First-principles data

At the r²SCAN+rVV10 level, a tetragonal KNbO3(001) thin film (space group P4mm) with aluminum (001) top and bottom electrodes shorted together (17 cation planes thick, ending in NbO2, fcc Al strained to fit the film, abrupt single-domain model, at the interface that the polarization points away from) (remark: not checked against measurements) shows an areal density of contacts between oxygen in the film and aluminum in the electrode of 12.7 per nm², a minimum d(O–Al) across the interface (film O, electrode Al) of 1.98 Å, an average O(film)–Al(electrode) bond length of 1.98 Å, an areal density of contacts between niobium in the film and aluminum in the electrode of 25.4 per nm², a minimum d(Nb–Al) across the interface (film Nb, electrode Al) of 3.00 Å and an average Nb(film)–Al(electrode) bond length of 3.00 Å.